Calculated properties

* platinum zinc antimonide (Pt6ZnSb) (Fm-3m), neutral vacancy on the Pt sublattice, 32-atom cell: DFT (r2SCAN) average displacement of first-nearest-neighbor atoms away from the defect site -0.068 angstrom, largest displacement magnitude among host-lattice atoms 0.179 angstrom
* RbCu2Br3 (Cmcm), neutral Br vacancy (5-fold site), 24-atom cell: DFT (r2SCAN) average displacement of first-nearest-neighbor atoms away from the defect site -0.245 angstrom, largest displacement magnitude among host-lattice atoms 0.741 angstrom
* Hf3Zr2Se6Te4 (P3m1), neutral Se vacancy (site 1 of 6), 45-atom cell: r²SCAN+D3(BJ) average displacement of first-nearest-neighbor atoms away from the defect site 0.372 angstrom, largest displacement magnitude among host-lattice atoms 0.395 angstrom
* titanium tantalum carbide (Ti3TaC) (C2/m), neutral vacancy on the C sublattice, 30-atom cell: DFT (r2SCAN) average displacement of first-nearest-neighbor atoms away from the defect site 0.014 angstrom, largest displacement magnitude among host-lattice atoms 0.079 angstrom
* Rh2PtAl intermetallic (I-4m2), neutral Al-on-Pt antisite defect, 32-atom cell: DFT (r2SCAN) average displacement of first-nearest-neighbor atoms away from the defect site -0.033 angstrom, largest displacement magnitude among host-lattice atoms 0.240 angstrom
* platinum gallium silicide (PtGaSi) (P4/nmm), neutral Pt-on-Si antisite defect, 24-atom cell: DFT (r2SCAN) average displacement of first-nearest-neighbor atoms away from the defect site 0.138 angstrom, largest displacement magnitude among host-lattice atoms 0.145 angstrom
* Mg3Pd4Al2 intermetallic (P-3m1), neutral Al-on-Pd antisite defect (8-fold site), 36-atom cell: DFT (r2SCAN) average displacement of first-nearest-neighbor atoms away from the defect site 0.066 angstrom, largest displacement magnitude among host-lattice atoms 0.261 angstrom
* NiCu4 intermetallic (I4/mmm), neutral vacancy on the Cu sublattice (next to 8 Cu and 4 Ni), 25-atom cell: DFT (r2SCAN) average displacement of first-nearest-neighbor atoms away from the defect site -0.028 angstrom, largest displacement magnitude among host-lattice atoms 0.040 angstrom
* AlSeO4F (P-1), neutral Al-on-Se antisite defect, 28-atom cell: DFT (r2SCAN) average displacement of first-nearest-neighbor atoms away from the defect site 0.069 angstrom, largest displacement magnitude among host-lattice atoms 0.255 angstrom
* TiNb5Mo6 intermetallic (Immm), neutral vacancy on the Nb sublattice (site 3 of 3), 24-atom cell: DFT (r2SCAN) average displacement of first-nearest-neighbor atoms away from the defect site -0.057 angstrom, largest displacement magnitude among host-lattice atoms 0.081 angstrom
* Th7Te12 (P-6), neutral Te vacancy (site 1 of 4), 38-atom cell: DFT (r2SCAN) average displacement of first-nearest-neighbor atoms away from the defect site -0.009 angstrom, largest displacement magnitude among host-lattice atoms 0.194 angstrom
* W2Se3Te (P3m1), neutral vacancy on the Se sublattice (site 3 of 6), 36-atom cell: r²SCAN+rVV10 average displacement of first-nearest-neighbor atoms away from the defect site -0.068 angstrom, largest displacement magnitude among host-lattice atoms 0.071 angstrom
* Sr2In (I4/mmm), neutral In-on-Sr antisite, 27-atom cell: DFT (r2SCAN) average displacement of first-nearest-neighbor atoms away from the defect site -0.198 angstrom, largest displacement magnitude among host-lattice atoms 0.655 angstrom
* SnSiGe2 (P3m1), neutral Ge vacancy (next to 3 Ge and 1 Sn), 32-atom cell: DFT-PBEsol average displacement of first-nearest-neighbor atoms away from the defect site -0.286 angstrom, largest displacement magnitude among host-lattice atoms 0.718 angstrom
* CaYPt2 intermetallic (P4/mmm), neutral Pt-on-Y antisite defect, 32-atom cell: DFT (r2SCAN) average displacement of first-nearest-neighbor atoms away from the defect site -0.010 angstrom, largest displacement magnitude among host-lattice atoms 0.160 angstrom
* Al5Ga2P5As2 (Cm), neutral As-on-Al antisite defect (site 2 of 5), 28-atom cell: DFT-PBEsol average displacement of first-nearest-neighbor atoms away from the defect site 0.121 angstrom, largest displacement magnitude among host-lattice atoms 0.132 angstrom
* Ti4SiC2Sb (P-6m2), neutral vacancy on the Sb sublattice, 32-atom cell: DFT (r2SCAN) average displacement of first-nearest-neighbor atoms away from the defect site -0.006 angstrom, largest displacement magnitude among host-lattice atoms 0.057 angstrom
* vanadium palladium sulfide (V4PdS8) (I-4m2), neutral vacancy on the S sublattice (4-fold site), 26-atom cell: DFT (r2SCAN) average displacement of first-nearest-neighbor atoms away from the defect site 0.009 angstrom, largest displacement magnitude among host-lattice atoms 0.197 angstrom
* barium cobalt silicide (BaCoSi) (P4/nmm), neutral vacancy on the Si sublattice, 24-atom cell: DFT-PBEsol average displacement of first-nearest-neighbor atoms away from the defect site -0.087 angstrom, largest displacement magnitude among host-lattice atoms 0.142 angstrom
* copper manganese gallium selenide (Cu2MnGaSe4) (I-42m), neutral Cu-on-Mn antisite defect, 32-atom cell: DFT-PBEsol average displacement of first-nearest-neighbor atoms away from the defect site -0.056 angstrom, largest displacement magnitude among host-lattice atoms 0.061 angstrom
* Ga2ZnSSe3 (P1), neutral vacancy on the Se sublattice (site 2 of 3), 35-atom cell: DFT (r2SCAN) average displacement of first-nearest-neighbor atoms away from the defect site -0.131 angstrom, largest displacement magnitude among host-lattice atoms 0.600 angstrom
* SnSi2Ge3 (P2_1), neutral Sn-on-Si antisite defect (site 2 of 2), 24-atom cell: DFT (r2SCAN) average displacement of first-nearest-neighbor atoms away from the defect site 0.154 angstrom, largest displacement magnitude among host-lattice atoms 0.203 angstrom
* magnesium mercury zinc telluride (Mg3HgZn4Te8) (P3m1), neutral Zn-on-Mg antisite defect (site 2 of 3), 48-atom cell: DFT (r2SCAN) average displacement of first-nearest-neighbor atoms away from the defect site -0.112 angstrom, largest displacement magnitude among host-lattice atoms 0.125 angstrom
* Ni2Co2GeSi3 (Pm), neutral vacancy on the Si sublattice (next to 4 Co, 2 Ge and 2 Ni), 32-atom cell: DFT (r2SCAN) average displacement of first-nearest-neighbor atoms away from the defect site 0.031 angstrom, largest displacement magnitude among host-lattice atoms 0.131 angstrom
* Sr2ZnAsBi (P2_1/m), neutral Zn-on-Sr antisite defect (3-fold site), 30-atom cell: DFT (r2SCAN) average displacement of first-nearest-neighbor atoms away from the defect site -0.103 angstrom, largest displacement magnitude among host-lattice atoms 0.154 angstrom
* Cs2GeAs2 (Ibam), neutral Ge vacancy, 30-atom cell: DFT (r2SCAN) average displacement of first-nearest-neighbor atoms away from the defect site 0.083 angstrom, largest displacement magnitude among host-lattice atoms 0.133 angstrom
* Zr4Bi3 (I-43d), neutral Zr vacancy, 28-atom cell: DFT (r2SCAN) average displacement of first-nearest-neighbor atoms away from the defect site -0.037 angstrom, largest displacement magnitude among host-lattice atoms 0.184 angstrom
* yttrium niobium oxide (Y3NbO7) (C222_1), neutral vacancy on the Y sublattice (7-fold site), 44-atom cell: DFT (r2SCAN) average displacement of first-nearest-neighbor atoms away from the defect site 0.221 angstrom, largest displacement magnitude among host-lattice atoms 0.506 angstrom
* Ca2Cu4Zn3Al intermetallic (P-4m2), neutral Al-on-Cu antisite defect (site 3 of 3), 30-atom cell: DFT (r2SCAN) average displacement of first-nearest-neighbor atoms away from the defect site 0.083 angstrom, largest displacement magnitude among host-lattice atoms 0.134 angstrom
* WRhPt14 (P4/mmm), neutral Pt vacancy (site 2 of 5), 32-atom cell: DFT (r2SCAN) average displacement of first-nearest-neighbor atoms away from the defect site -0.046 angstrom, largest displacement magnitude among host-lattice atoms 0.075 angstrom
* NaZnSb (P4/nmm), neutral Na vacancy, under -1.5% of biaxial strain in the (001) plane, 24-atom cell: DFT-PBEsol average displacement of first-nearest-neighbor atoms away from the defect site -0.037 angstrom, largest displacement magnitude among host-lattice atoms 0.099 angstrom
* Rh2Ga5 intermetallic (P-1), neutral Rh-on-Ga antisite defect (12-fold site), 28-atom cell: DFT (r2SCAN) average displacement of first-nearest-neighbor atoms away from the defect site -0.052 angstrom, largest displacement magnitude among host-lattice atoms 0.350 angstrom